Calculated properties

With DFT-PBEsol, we obtain for Pd3NiGe4 in Pm (at 5 GPa) a D(E) averaged from about 0.2 eV below to about 0.2 eV above E_F of 0.268 states/eV per atom.
With DFT (LDA), we obtain for In3NSb2 in Immm (at 4.5 GPa) a D(E) averaged from about 0.2 eV below to about 0.2 eV above E_F of 0.305 states/eV per atom.
With DFT-r2SCAN, we obtain for InAlO3 in Pm-3m a D(E) averaged from about 0.2 eV below to about 0.2 eV above E_F of 0.184 states/eV per atom.
With PBE+rVV10L, we obtain for LaZn in Pm-3m a D(E) averaged from about 0.2 eV below to about 0.2 eV above E_F of 1.051 states/eV per atom and a ⟨v_F⟩ of 4.025 10⁵ m/s.
With DFT-PBE, we obtain for In2Ag3Sn2 in C2/m (shear strain of +1.5% between the [100] and [010] directions) a D(E) averaged from about 0.2 eV below to about 0.2 eV above E_F of 0.343 states/eV per atom, a strain energy of 0.005 meV atom⁻¹ and a τ_shear of 0.098 GPa.
Calculations on LiPd in P-6m2 with DFT-PBE yield a D(E) averaged from about 0.2 eV below to about 0.2 eV above E_F of 0.321 states/eV per atom and a ⟨v_F⟩ of 7.374 10⁵ m/s.
Calculations on GaB2N2Sb in P3m1 with DFT-PBE yield a D(E) averaged from about 0.2 eV below to about 0.2 eV above E_F of 0.161 states/eV per atom.
Calculations on NiTe in P63/mmc (on the lattice of CrTe) with vdW-DF-C09 yield a D(E) averaged from about 0.2 eV below to about 0.2 eV above E_F of 0.872 states/eV per atom and a largest local magnetic moment (spin contribution) of 0.000 Bohr magnetons.
Calculations on TiNiAl2 in I4/mmm (uniaxial [001] strain of +4.5%) with DFT-PBEsol yield a D(E) averaged from about 0.2 eV below to about 0.2 eV above E_F of 1.072 states/eV per atom, a ⟨v_F⟩ of 2.031 10⁵ m/s and a largest local magnetic moment (spin contribution) of 0.000 Bohr magnetons.
Calculations on MnCd2ZnO4 in P3m1 with DFT-PBEsol yield a D(E) averaged from about 0.2 eV below to about 0.2 eV above E_F of 0.088 states/eV per atom, a degree of spin polarisation around E_F of 58.18 % and a largest local magnetic moment (spin contribution) of 4.227 Bohr magnetons.
With DFT-PBE, we obtain for Pt6InBi in P4/mmm (uniaxial [001] strain of +0.75%) a D(E) averaged from about 0.2 eV below to about 0.2 eV above E_F of 0.435 states/eV per atom, a strain energy of 0.237 meV atom⁻¹ and a σ (uniaxial, tension positive) of 0.741 GPa.
With vdW-DF-cx, we obtain for ZrTi2VC4 in Pmmm (-1.2% biaxial strain in the (001) plane) a D(E) averaged from about 0.2 eV below to about 0.2 eV above E_F of 0.304 states/eV per atom, a strain energy of 5.354 meV atom⁻¹ and a mean in-plane stress σ_∥ (positive = tensile) of -6.991 GPa.
With DFT-PBE, we obtain for Ta3Mo in P2/m (using the W3Mo cell parameters) a D(E) averaged from about 0.2 eV below to about 0.2 eV above E_F of 0.932 states/eV per atom.
With DFT-PBE, we obtain for La2RhZn in P4/mmm a D(E) averaged from about 0.2 eV below to about 0.2 eV above E_F of 0.890 states/eV per atom and a ⟨v_F⟩ of 3.795 10⁵ m/s.
Calculations on Mn3Co in Cmmm with DFT-PBE (remark: doubtful) yield a D(E) averaged from about 0.2 eV below to about 0.2 eV above E_F of 1.618 states/eV per atom, a ⟨v_F⟩ of 2.245 10⁵ m/s, a degree of spin polarisation around E_F of -1.83 % and a largest local magnetic moment (spin contribution) of 1.587 Bohr magnetons.
Calculations on Hf2Nb2CrN5 in I4/mmm ((001)-plane biaxial strain: -2.4%) with DFT-PBEsol yield a D(E) averaged from about 0.2 eV below to about 0.2 eV above E_F of 0.374 states/eV per atom, a degree of spin polarisation around E_F of 14.40 %, a largest local magnetic moment (spin contribution) of 2.453 Bohr magnetons, a strain energy of 25.41 meV atom⁻¹ and a mean in-plane stress σ_∥ (positive = tensile) of -17.14 GPa.
With RPBE+D3, we obtain for antifluorite Be2Si ((001)-plane biaxial strain: +1%) a D(E) averaged from about 0.2 eV below to about 0.2 eV above E_F of 0.133 states/eV per atom, a strain energy of 0.754 meV atom⁻¹ and a mean in-plane stress σ_∥ (positive = tensile) of 1.041 GPa.
With DFT-PBE, we obtain for Co3Ge2 in P-6m2 a D(E) averaged from about 0.2 eV below to about 0.2 eV above E_F of 0.857 states/eV per atom, a degree of spin polarisation around E_F of -27.08 % and a largest local magnetic moment (spin contribution) of 0.847 Bohr magnetons.
With DFT-PBEsol, we obtain for TaNbC2 in R-3m (+2% uniaxial strain along [11-20]) a D(E) averaged from about 0.2 eV below to about 0.2 eV above E_F of 0.344 states/eV per atom, a ⟨v_F⟩ of 7.439 10⁵ m/s, a strain energy of 6.757 meV atom⁻¹ and a σ (uniaxial, tension positive) of 9.850 GPa.
With DFT-PBEsol, we obtain for Na2VMoO4 in C2/m (+3% biaxial strain in the (010) plane) (remark: doubtful) a D(E) averaged from about 0.2 eV below to about 0.2 eV above E_F of 0.385 states/eV per atom, a degree of spin polarisation around E_F of 3.78 %, a largest local magnetic moment (spin contribution) of 1.443 Bohr magnetons, a strain energy of 14.67 meV atom⁻¹ and a mean in-plane stress σ_∥ (positive = tensile) of 7.660 GPa.
With DFT (LDA), we obtain for HfTa2ZrSi4 in Pmm2 a D(E) averaged from about 0.2 eV below to about 0.2 eV above E_F of 0.442 states/eV per atom.
With DFT (LDA), we obtain for NbTaO4 in Cm a D(E) averaged from about 0.2 eV below to about 0.2 eV above E_F of 0.562 states/eV per atom.
Calculations on Ba2FeNbO6 in P4/mmm with DFT-r2SCAN (remark: not the ground state) yield a D(E) averaged from about 0.2 eV below to about 0.2 eV above E_F of 0.136 states/eV per atom, a degree of spin polarisation around E_F of -48.79 % and a largest local magnetic moment (spin contribution) of 3.996 Bohr magnetons.
With optB88-vdW, we obtain for HfTi2N3 in P-3m1 ((11-20)-plane biaxial strain: +1.6%) a D(E) averaged from about 0.2 eV below to about 0.2 eV above E_F of 0.369 states/eV per atom.
With DFT-PBE, we obtain for In4O4TeSe in Cmmm a D(E) averaged from about 0.2 eV below to about 0.2 eV above E_F of 0.215 states/eV per atom.
Calculations on B2 MgSc in Pm-3m (uniaxial [110] strain of -2%) with DFT-r2SCAN yield a D(E) averaged from about 0.2 eV below to about 0.2 eV above E_F of 1.080 states/eV per atom, a ⟨v_F⟩ of 3.467 10⁵ m/s, a strain energy of 2.092 meV atom⁻¹ and a σ (uniaxial, tension positive) of -1.426 GPa.
Calculations on L12 Fe3Pd in Pm-3m with DFT-r2SCAN yield a D(E) averaged from about 0.2 eV below to about 0.2 eV above E_F of 0.973 states/eV per atom, a ⟨v_F⟩ of 3.146 10⁵ m/s, a degree of spin polarisation around E_F of -74.73 % and a largest local magnetic moment (spin contribution) of 3.033 Bohr magnetons.
With PBE+D2, we obtain for Ni2GeSi in Pmm2 (ε = +2% along [100], all other strain components zero) a D(E) averaged from about 0.2 eV below to about 0.2 eV above E_F of 0.328 states/eV per atom and a ⟨v_F⟩ of 5.722 10⁵ m/s.
With DFT-PBEsol, we obtain for Zr6NiZn in Pm-3 (uniaxial [111] strain of +0.8%) a D(E) averaged from about 0.2 eV below to about 0.2 eV above E_F of 1.285 states/eV per atom, a strain energy of 0.131 meV atom⁻¹ and a σ (uniaxial, tension positive) of 0.321 GPa.
Calculations on TaAl in P4/mmm with DFT-PBE yield a D(E) averaged from about 0.2 eV below to about 0.2 eV above E_F of 0.394 states/eV per atom, a ⟨v_F⟩ of 5.918 10⁵ m/s and an energy relative to the CuPt-type phase of -152.0 meV atom⁻¹.
With DFT (LDA), we obtain for TaNbCN in P3m1 (-0.5% biaxial strain in the (0001) plane) a D(E) averaged from about 0.2 eV below to about 0.2 eV above E_F of 0.395 states/eV per atom and a ⟨v_F⟩ of 4.548 10⁵ m/s.
With DFT-PBEsol, we obtain for MoNiCu in P3m1 a D(E) averaged from about 0.2 eV below to about 0.2 eV above E_F of 1.135 states/eV per atom and a ⟨v_F⟩ of 3.700 10⁵ m/s.